Simulation summary

MgPtCuIn (space group F-43m), Pd substituting for Cu, 1 in 8
functional: PBEsol
ΔE_sub: -1.09 eV

MnFeGe (space group Cmcm)
functional: r2SCAN
remark: doubtful: this method may have relaxed the cell to another structure than the given one
density of electronic states g(E) within roughly 0.4 eV on either side of the Fermi level: 0.484 states/eV per atom
spin polarization ratio near the Fermi energy: -10.91 %
maximum atom-resolved spin moment: 3.484 μ_B

Ba2SnO4 (space group Ama2)
functional: rigid-ion Morse (force field)
remark: doubtful: it relaxed to a cell whose proportions differ from the given one's by over 8%
G_Hill: 16.99 GPa
VRH-averaged elastic modulus E: 45.17 GPa
ω_max(Γ) of the simulation cell: 722.4 cm⁻¹
Poisson's ratio (Voigt–Reuss–Hill average): 0.329
longitudinal sound velocity v_l (polycrystalline): 3.469 km s⁻¹
transverse sound velocity v_t of the polycrystalline aggregate: 1.751 km s⁻¹

AsSeCl (space group P63mc)
functional: LDA
wavenumber of the lowest-lying optical phonon at the Brillouin zone centre (negative if imaginary): 27.58 cm⁻¹

Pt2SeS (space group P4_2)
functional: HSE06
theoretical E_g: 1.09 eV

L12 FePd3 (space group Pm-3m), Zr_Fe defect, 1 in 8
functional: HSE12s
remark: doubtful
net spin magnetic moment per cell: 32.36 μ_B

Sc2RuZn4 (space group P4/nmm), Y substituting for Sc (10-fold site), 1 in 8
functional: r2SCAN
density of electronic states g(E) within roughly 0.4 eV on either side of the Fermi level: 0.263 states/eV per atom

Fe3AlSi2 (space group P6/mmm)
functional: LDA
net magnetic moment μ: 0.64 Bohr magnetons per atom

UIrSi3 (space group I4mm), (100) surface, 4.1 Å film
functional: PBEsol
surface energy per unit area: 1.62 J m-2

Ga6PAs5 (space group C2)
functional: PBEsol
remark: without LO-TO splitting
highest Γ-point phonon frequency: 346 cm⁻¹

Mg3TiCo2Rh2 (space group P-4m2)
functional: PBEsol
average volume per atom: 13.7 Å³/atom

WMoGe2Si2 (space group P4/mmm)
functional: r2SCAN
enthalpy of formation: -0.17 eV/atom

CaIrO3-type MgSiO3, C_Si defect, 1 in 6
functional: PBEsol
remark: doubtful
ΔE_sub: 7.11 eV

TaRu2In (space group Fm-3m)
functional: BEEF-vdW
average volume per atom: 16.3 Å³/atom

CaCu2P2 (space group I4/mmm)
functional: HSE06
density of electronic states g(E) within roughly 0.4 eV on either side of the Fermi level: 0.175 states/eV per atom

Mg8Sn2Se5STe4 (space group Pm)
functional: PBEsol
remark: doubtful
electron band mass: 0.25 m_0

(010) Y4AlCl5 surface (space group C2/m), 7.5 Å film
functional: HSE06
CBM depth below vacuum: 2.57 eV

Sc2InN3 (space group Pmmm), Al_In defect, 1 in 4
functional: HSE06
remark: doubtful: it includes the strain energy of another functional's geometry
ΔE_sub: -2.69 eV

Sc3NiZn2 (space group C2/m), Fe_Ni defect, 1 in 4
functional: r2SCAN
ΔE_sub: 1.22 eV

(110) Ta4Ru3Al surface (space group P4/mmm), 4.2 Å film
functional: r2SCAN+D3(BJ)-ATM
surface energy per unit area: 2.51 J m-2

(100) LiZnPO4 surface (space group I-4), 4.7 Å film
functional: HSE06
theoretical E_g: 5.64 eV

BaPdZn2 (space group Cmcm), Co_Pd defect, 1 in 8
functional: PBEsol
density of electronic states g(E) within roughly 0.4 eV on either side of the Fermi level: 0.522 states/eV per atom

Hf2FeIr (space group P4/mmm), Va_Fe^× defect, 32-atom cell, from the pure elements
functional: r2SCAN+rVV10
E_form: 0.94 eV

Fe2CoPd (space group P4/mmm), Pt_Pd defect (site 1 of 2), 8.33% Pt
functional: r2SCAN
density of electronic states g(E) within roughly 0.4 eV on either side of the Fermi level: 0.563 states/eV per atom
spin polarization ratio near the Fermi energy: -56.86 %
net spin magnetic moment per cell: 98.13 μ_B
maximum atom-resolved spin moment: 3.221 μ_B